Computed values

compound & symmetry & case & functional & remark & workfunction [eV] \\
\hline
AuCu$_{2}$Rh & P4/mmm & (110) surface plane, 7.8 Å thick layer & LDA & - & 5.2 \\
AsIrTe & P2$_{1}$/c & (110) surface plane, 13.1 Å thick layer & LDA & - & 4.9 \\
AuCu$_{5}$Sn$_{6}$ & P$\bar{3}$1m & (11$\bar{2}$0) surface plane, 3.6 Å thick layer & BLYP & - & 3.8 \\
Hf2CSe & P63/mmc & (11-20) surface, 6.8 Å film & rev-vdW-DF2 & - & 4.0 \\
Zn2SnAs3 & Cc & (010) surface, 12.2 Å film & HISS & - & 5.6 \\
Hf$_{2}$N$_{6}$ScZr$_{3}$ & C2/m & (010) surface plane, 9.6 Å thick layer & SOGGA & - & 2.9 \\
IrCo2NiGa4 & R-3m & (10-10) surface, 4.7 Å film & HSE & doubtful & 4.4 \\
Cu$_{4}$Zn$_{5}$ & I4/mmm & (100) surface plane, 7.9 Å thick layer & SCAN+rVV10 & - & 4.2 \\
TaRuCo2 & I4/mmm & (100) surface, 3.7 Å film & HSE & doubtful & 3.9 \\
Sc3PtZn3Si2 & P-62m & (10-10) surface, 5.6 Å film & HSE & doubtful & 3.5 \\
PtSe$_{10}$Sn$_{2}$V$_{2}$ & Cm & two-dimensional structure, 2L & LDA & not the ground state & 5.6 \\
AuTa & - & (101)-oriented film, thickness ≈ 12 Å, indexed as {111} in the underlying cubic cell, Nb substituted for the outermost Ta & HISS & - & 4.6 \\
L12 AgPt$_{3}$ & Pm$\bar{3}$m & (311) surface plane, 5.9 Å thick layer & HSE & - & 5.0 \\
O$_{12}$Sc$_{6}$Ta & R$\bar{3}$ & (10$\bar{1}$1) surface plane, 11.8 Å thick layer & r²SCAN+rVV10 & - & 6.9 \\
Ag8Ge & - & (100) film, about 9 Å thick, with Au for the outermost Ag & MS0 & - & 5.0 \\
FeN$_{6}$Ti$_{5}$ & C2/m & (010) surface plane, 8.9 Å thick layer & HSE12s & not the ground state; doubtful: this k-mesh is coarse for a metal & 3.3 \\
Ca$_{2}$Ga$_{6}$Y & P6/mmm & (10$\bar{1}$0) surface plane, 12.7 Å thick layer & HSE & - & 4.2 \\
CoGe$_{2}$Ti & P4/nmm & (100) surface plane, 3.7 Å thick layer & optPBE-vdW & - & 4.6 \\
AgAl & P2$_{1}$/m & (001) surface plane, 13.3 Å thick layer & HSE & - & 4.5 \\
Al$_{3}$RhRu$_{2}$ & P$\bar{3}$m1 & (10$\bar{1}$0) surface plane, 14.6 Å thick layer & WC & - & 4.4 \\
Cl$_{6}$K$_{2}$Nb & P$\bar{3}$m1 & (10$\bar{1}$0) surface plane, 11.9 Å thick layer & r²SCAN+SOC & - & 3.7 \\
GaInLaY & P4mm & (110) surface plane, 13.0 Å thick layer & r²SCAN & - & 3.4 \\
Ir$_{2}$MgTa & P4/mmm & (110) surface plane, 8.5 Å thick layer & GGA-PBEsol & - & 4.7 \\
In$_{2}$Ir$_{2}$Sr & P4/nmm & (100) surface plane, 6.7 Å thick layer & r²SCAN & - & 3.7 \\
Mg2Zn2Al & - & (100) film, about 13 Å thick (on the ordered crystal's own axes) & r²SCAN & - & 3.8 \\
Ge$_{2}$La$_{3}$Ni$_{2}$ & Immm & (010) surface plane, 8.6 Å thick layer & LDA & - & 2.7 \\
B2 AgCd & - & (110) surface plane, 11.7 Å thick layer & r²SCAN & doubtful: the cells may differ in a second way, such as a distortion that only some of them made, so their differences needn't come from the stated change & 4.5 \\
Fe$_{7}$Zr$_{6}$ & R$\bar{3}$m & (10$\bar{1}$1) surface plane, 12.7 Å thick layer & GGA-PBEsol & - & 3.6 \\
Au$_{2}$SbSn & R$\bar{3}$m & (11$\bar{2}$0) surface plane, 4.1 Å thick layer & GGA-PBEsol & - & 4.3 \\
CoPdTiZr & - & (110)-oriented film, thickness ≈ 8 Å, indices referred to the ordered cell, Ni substituted for the outermost Co & HSE & - & 3.8 \\
Co$_{8}$Si & I4/mmm & (110) surface plane, 20.8 Å thick layer & r²SCAN & - & 4.4 \\
Sr6Pt2Pd & - & (10-10) film, about 13 Å thick (on the ordered crystal's own axes) & MS-B86bl & - & 2.5 \\